Calculated properties

## Cu6V2SeS7 (R3m)
r2SCAN+rVV10 results
theoretical density: 4.24 g/cm³
decomposition energy (negative if stable): 1 meV per atom
cohesion energy: 4.36 eV atom⁻¹